When an O atom (of a hydroxyl; neighbours Zn at 2.05 Å (which has 4 O), Zn at 2.23 Å (4 O), In at 2.29 Å (6 O), Zn at 2.44 Å (5 O); H at 0.972 Å; 0.97 Å from the defect) at interstitial H (charge +1; as a hydroxyl; nearest metals Zn at 2.4 Å, Zn at 2.6 Å, Zn at 2.6 Å, In at 2.7 Å and Zn at 2.8 Å) in amorphous indium-zinc oxide (1:2 In:Zn) (broadened by 1 eV, energy scale aligned to the experimental peak of ZnO) is calculated with LAK with a full core hole on r²SCAN geometries (remark: such values missed their lab check; a learned potential made the glass), the rising-edge energy at 0.25 Mb in the O K-edge absorption spectrum is 533.51 eV, the center of gravity of the O K-edge absorption from 528 to 548 eV is 539.10 eV, the O K-edge NEXAFS peak position (1st of 2) is 537.2 eV and the energy of the 2nd of 2 peaks in the O K-edge XANES is 543.9 eV.
When the reaction Y(OCH3)* + F* + Si(CH3)3(OCH3)(g) → Y(OCH3)2* + SiF(CH3)3(g) at a top Y atom (originally bonded to 8 F) on YF<sub>3</sub> (010) surface (surface unit cell of 1.66 nm²) is calculated with r²SCAN+rVV10 (remark: not checked against measurements), the reaction energy for uptake of the ligand is -0.03 eV.
When Si2N2O (Cmc21) (sinoite structure, axes c < b < a, in shear on (100) along [001], other stresses relaxed) is calculated with DFT-r2SCAN, the minimum acoustic wave modulus ρv_min² (31.5% shear strain) is 7.7 GPa.
We ran HSE06 on r²SCAN geometries on a Ga atom (bonded to 5 O at 1.88 to 2.04 Å) in amorphous indium-gallium oxide (1:5 In:Ga) (melt-quench model no. 3, without defects) (remark: such values missed their lab check; a learned potential made the glass) and found that its ⁷¹Ga quadrupolar coupling constant C_Q is 17.0 MHz.
When wurtzite GaN with Gd on 33.3% of the cation sites ((0001) film at -3% biaxial strain, one quasi-random Ga32Gd16N48 cell, uniform polarization reversal through the layered hexagonal structure) is calculated with r²SCAN+rVV10, the spontaneous polarization P<sub>s</sub> (half the switched charge along c) is 122.5 μC cm⁻², the mean anion–cation relative displacement is 1.386 Å and the Z* of an anion averaged over its travel is -2.88 e.
When Tc incorporated on the Zr sublattice in monoclinic O<sub>2</sub>Zr (P2<sub>1</sub>/c) (total magnetic moment 1 μB for q = -4 and 0 μB for q = -5) is calculated with HISS (remark: one charge is never the lowest (negative U)), the mass-weighted lattice relaxation ΔQ between the -4 and -5 charge states is 1.93 amu^½ Å and the maximum atomic displacement between charge states -4 and -5 is 0.13 Å.
We ran ωB97M-V/SMD//B3LYP-D4 on the second transition state for Al–P bond cleavage in Al(OH)<sub>2</sub>(H<sub>2</sub>O)-PH<sub>2</sub> (AlP cluster model) by HBr in aqueous solution (3 further explicit waters, etchant at 1 mol/L, its parts already together, a path on which the metal first binds the new group; at this point: Al-Br forms) and found that its WBI of the Al–P bond to the leaving group is 0.44, its intrinsic atomic orbital (IAO) charge on the Al center is 1.33 e, its IAO atomic charge on the departing P atom is 0.22 e and its Wiberg bond order (WBO) of the forming aluminum–bromine bond is 0.23.
When Hf incorporated on the Al sublattice adjacent to Si incorporated on the Al sublattice in theta-Al<sub>2</sub>O<sub>3</sub> (charge -1, spin 1/2, on the Al site with 4 O at a mean 1.77 Å and the Al site with 6 O at a mean 1.93 Å, about Cs symmetry, nucleus: Si with 4 O at 1.68 to 2.11 Å, part of the defect, 2.63 Å from the atom with the most spin) is calculated with DD-PBE0 on HSE06 geometries, the ∫(ρ↑ − ρ↓) dV over the atom's Voronoi cell is 0.009 electrons.
We ran DFT-HSE06 on Ca incorporated on the Ga sublattice adjacent to F incorporated on the O sublattice in monoclinic Ga<sub>2</sub>O<sub>3</sub> (ground-state configuration in each charge state) (remark: the supercell may bias an open shell's anisotropy; it may have changed its form; not checked against measurements) and found that its (+1/0) charge transition level above the VBM at -2% biaxial strain in the (001) plane is 0.465 eV.
When Be-substituted Pbca ZrO<sub>2</sub> (antipolar orthorhombic), Be/(all cations) = 3.12%, compensating O vacancy site fraction = 1.56% (epitaxially strained to the (001) plane of the polar phase at -2% biaxial strain, in its own lowest-energy orientation, single Zr<sub>31</sub>BeO<sub>63</sub> SQS) is calculated with DFT (LDA) (remark: not checked against measurements), the smallest of the three pseudocubic lattice parameters is 4.934 Å, the intermediate pseudocubic lattice parameter is 5.104 Å and the longest pseudocubic lattice constant is 5.212 Å.
We ran DFT-r2SCAN on a Ga atom (bonded to 4 O; 3.61 Å from the defect) at an O vacancy (charge 0; the missing O was bonded to 1 Ga and 2 Zn; nearest metals Ga at 1.5 Å, Zn at 1.6 Å, Zn at 2.5 Å, Ga at 3.2 Å and Ga at 3.5 Å) in amorphous Ga-Zn oxide (Ga:Zn = 5:1) (remark: such values missed their lab check; a learned potential made the glass; the sign means little, as η is near 1) and found that its ⁷¹Ga quadrupolar coupling constant C_Q is 14.5 MHz and its η<sub>Q</sub> is 0.93.
We ran PBEsol on r²SCAN+rVV10 geometries on an isolated slab with 8 metal-atom layers built from bulk P42/nmc HfO<sub>2</sub> in the (112) orientation (reference cell for hkl: 3.6 × 3.6 × 5.2 Å, O → NH substitutions per face: 1 per 36 Å²) (remark: not checked against measurements; it may have no barrier to the lower form; only metastable) and found that its surface energy γ (mean of both faces, relative to the crystal and free NH3 and H2O at 0 K) is 1.96 J m-2 and its formation energy relative to bulk monoclinic P21/c and gas-phase NH<sub>3</sub> and H<sub>2</sub>O at 0 K is 692.1 meV per cation.
We ran r²SCAN+rVV10 on tetragonal HfO<sub>2</sub>:Se (P42/nmc), 3.12% anion-site substitution (Hf<sub>32</sub>O<sub>62</sub>Se<sub>2</sub> supercell, zero stress) (remark: this method missed its lab check; the tetragonal cell is distorted, and is tetragonal only on average) and found that its energy relative to the polar orthorhombic Pca2_1 phase is 45.3 meV per formula unit.
When Ge incorporated on the Al sublattice adjacent to Zn incorporated on the Al sublattice in AlN (charge -1, spin 1/2, about C1 symmetry, nucleus: N with 3 Al at 1.87 to 1.89 Å and 1 Ge at 1.99 Å, 1.99 Å from the atom with the most spin) is calculated with r²SCAN on HSE06 geometries (remark: this charge is never the stable one; in a test radical the isotropic part was over 25% off the all-electron value), the ¹⁴N isotropic hyperfine coupling constant is 79.4 MHz and the dipolar hyperfine coupling T of ¹⁴N (A∥ = A<sub>iso</sub> + 2T) is 6.64 MHz.
When the gas-phase silylation MoCp2Cl2 + SiH4 → Mo(SiH3)Cp2Cl + HCl is calculated with r²SCAN-D4//ωB97X-D3(BJ) (remark: not checked against measurements), the molar reaction enthalpy Δ<sub>r</sub>H at T = 298 K is 21.7 kJ/mol.
When O2 adsorbed on Ge(110), with one H on each top Ge atom (coverage 0.74 per nm², reacted: split into OH (with H from the surface, on Ge) and O (on Ge), 1 O-O bond opened) is calculated with HSE06-D3//r²SCAN+rVV10 (remark: not checked against measurements; other products may be lower), the reactive adsorption energy from the gas (negative if exothermic) is -2.92 eV.
We ran DFT-HSE06 on F on P's site in InAl3P4 (P-43m) (an ordered alloy) and found that its distance between F and its nearest neighbor Al in the +2 charge state is 1.92 Å, its F displacement from the ideal lattice site, charge state +2 is 0.85 Å, its distance between F and its nearest neighbor Al in the 0 charge state is 1.88 Å and its F displacement from the ideal lattice site, charge state 0 is 1.26 Å.
When solid Ga(C5H7O3)3 (C5H7O3 has SMILES COC(=O)C=C(C)[O-]) (molecular crystal, space group P-1, 2 formula units per primitive cell, hypothetical packing copied from the Al analogue) is calculated with rev-vdW-DF2, the lowest optical phonon frequency ω<sub>opt</sub>(Γ) is 27 cm^-1.
We ran HSE06 on r²SCAN geometries on an O atom (neighbours In at 2.05 Å (which has 3 O), In at 2.05 Å (5 O), In at 2.08 Å (4 O); 4.12 Å from the defect) at an O vacancy holding one H (charge 0; as H on metal; the missing O was bonded to 2 In and 1 Zn; nearest metals In at 2.1 Å, Zn at 2.5 Å, In at 2.5 Å, Zn at 2.6 Å and Zn at 3.7 Å) in amorphous InGaZnO<sub>4</sub> with a low mass density of 4.75 g cm⁻³ (remark: a learned potential made the glass; this form is never the stable one in HSE06) and found that its s contribution to the local spin moment in the PAW sphere is 0.007 electrons and its n<sub>p</sub>↑ − n<sub>p</sub>↓ within the atomic PAW sphere is 0.060 electrons.
We ran ωB97M-V/C-PCM//B3LYP-D4 on the reaction SiH<sub>2</sub>(CH<sub>3</sub>)<sub>2</sub> + H<sub>2</sub>O → SiH(OH)(CH<sub>3</sub>)<sub>2</sub> + H<sub>2</sub> in aqueous solution (1 mol dm⁻³ in pure water, undissociated forms, no explicit solvent) (remark: checked against only a few measurements) and found that its G(products) − G(reactants) at 25 °C is -80.2 kJ/mol.
When O vacancy decorated with 2 F atoms near the amorphous ZrO<sub>2</sub>/amorphous Al<sub>2</sub>O<sub>3</sub> interface (0.1 Å from interface 1 on the amorphous Al<sub>2</sub>O<sub>3</sub> side) is calculated with DFT-HSE06 (remark: one site in one model; the defect moves or rebonds away from this site; includes a wider rearrangement of the stack; its depth differs with its charge; not checked against measurements), the total binding energy with respect to 2 isolated F atoms (positive = stable), with the charge state held at +1 is 7.57 eV.
We ran PBE0-D3(BJ) on r²SCAN+rVV10 geometries on the reaction P-O + H2S → P-SH + H-O of one molecule with one P-O bond in borophosphosilicate glass with three B and two P to 14 Si (modelled as Si28B6P4O75) (at one 1.59 Å bond picked as typical, with the attacked P bonded to 4 O, and the leaving O to 1 P and 1 Si at an angle of 129° to the bond) (remark: the glass is a bond-switching model; the highest of 2 saddles; a higher saddle may lie on the way) and found that its calculated E<sub>LUMO</sub> − E<sub>HOMO</sub> at Γ for the TS cell is 7.08 eV.
When InN (P63mc) at a doping level of 2.0×10²¹ cm⁻³ (6.25% substitution of In by Si) (neutral dopants arranged periodically, fixed undoped r2SCAN cell, without spin-orbit interaction) is calculated with HSE06 on r²SCAN geometries (remark: not checked against measurements), the number of conduction electrons per impurity atom is 1 and the calculated undoped host band gap is 0.668 eV.
When the reaction CC(O)CCHO* → CC(O)CCO* + H* on Ir(100) is calculated with RPBE//rev-vdW-DF2, the E<sub>a</sub> from the adsorbed reactant is 0.96 eV.